First-principles data

Calculations on hexagonal Al3MnTiZr (P6_3mc, hexagonal) with DFT (r2SCAN) yield a magnetic moment of 0.00 μB/atom.